We ran r2SCAN on La2Rh3AuAs4 (P-4m2) and found that its computed energy gap including spin-orbit interaction is 0.00 eV.
We ran r²SCAN+rVV10 on C₁₄H₁₈N₄O₂ (P-1) and found that its average Bader volume per C atom is 8.8 Å^3, its average Bader volume per H atom is 6.8 Å^3, its average Bader volume per O atom is 17.1 Å^3 and its average Bader volume per N atom is 11.4 Å^3.
We ran r2SCAN on Hf₃Pd₂CuZn₃ (P-62m) and found that its bulk modulus B is 145 GPa.
We ran r2SCAN on YbIrSi (Pnma) and found that its resistivity × MFP, worst axis is 40.6 ×10⁻¹⁶ Ω m².
We ran r2SCAN on Ca₂Os₂O₇ (C2) and found that its bulk modulus B is 167 GPa.
We ran r2SCAN on CaZnNp₂O₈ (Cmmm) and found that its hole effective mass along the a axis is 20 m0, its hole effective mass along c is 46 m0 and its m_h* along b is 47 m0.
We ran r2SCAN on CoPtP (P4/nmm) and found that its Drude plasma energy ħΩ_p is 2.64 eV, its r.m.s. Fermi speed is 3.63 ×10⁵ m/s, its ρ·λ is 30.5 ×10⁻¹⁶ Ω m², its ω_p,min is 2.57 eV, its largest principal value of ω_p is 2.76 eV and its ρ × λ (best axis) is 30.0 ×10⁻¹⁶ Ω m².
When Sr₂Pt₈P (Amm2) is calculated with r2SCAN (remark: metallic, and in good metals electrons carry most of the heat), the B/G ratio is 2.55, the v_l is 4.09 km/s, the shear wave velocity is 2.07 km/s, the Debye-averaged speed of sound is 2.32 km/s, the Θ_D is 261 K and the amorphous limit of the lattice thermal conductivity is 0.65 W m-1 K-1.
When Ta₃RhBe₈ (P3m1) is calculated with r2SCAN, the Fermi-level DOS including spin-orbit effects is 0.34 per eV per atom and the cohesive energy including spin-orbit coupling is 5.21 eV per atom.
When SrAg₂MnBr₈ (P2/m) is calculated with r²SCAN+U+rVV10, the density of states at the Fermi energy is 0.41 per eV per atom.
We ran r2SCAN on CuMg2WO6 (P21/c) and found that its shear modulus is 70.1 GPa, its E-modulus is 178 GPa, its Poisson coefficient is 0.27, its crystallographic density D_x is 6.16 g/cm3, its bulk modulus −V(∂P/∂V) is 110 GPa and its universal elastic anisotropy index is 1.0.
We ran r2SCAN on Y₂Fe₁₂As₇ (P-6) and found that its density of states at the Fermi energy is 0.52 per eV per atom.
When Zr5TaN6 (C2/m) is calculated with r2SCAN, the Zr-4d N(E_F) per eV per Zr atom is 0.52, the Ta-5d N(E_F) per eV per Ta atom is 0.75 and the N-2p N(E_F) per eV per N atom is 0.12.
When C₉H₁₁Br₂NO₅ (P-1) is calculated with r²SCAN+rVV10, the energy above the hull (EAH) is 372 meV atom⁻¹, the cohesive energy is 4.47 eV per atom and the crystallographic density D_x is 2.21 g/cm3.
When PaSnCl₆ (R-3) is calculated with r²SCAN+rVV10 shifted to the HSE06 gap, the long-wavelength refractive index is 1.88, the ion-clamped dielectric constant is 3.54, the RI at 589 nm is 1.92, the Δn (long-wavelength limit) is 0.009, the birefringence Δn at 589 nm is 0.011 and the Abbe number V_d is 29.
We ran r2SCAN on La₃Pd₂AgIn₃ (P-62m) and found that its color coordinate L* is 79, its CIE a* is -1, its yellowness (b*) is 8 and its CIE 1976 a,b chroma is 8.